Computed values

Compound; Symmetry; System; Functional; Isotropic ¹⁷O hyperfine coupling a [MHz]; Axial ¹⁷O hyperfine coupling b (A∥ = a + 2b) [MHz]; Quadrupole coupling eQVzz/h of ¹⁷O [MHz]; Net spin on the atom (in its Voronoi cell) [electrons]
alpha-Al2O3; R-3c, #167; lanthanum–carbon complex (La_Al–C_Al), charge -2, spin 1/2, about C1 symmetry, nucleus: O with 1 C at 1.43 Å and 3 Al at 1.89 to 2.07 Å, 1.43 Å from the atom with the most spin; PBEsol on HSE06 geometries; -7.10; -9.76; -5.99; 0.058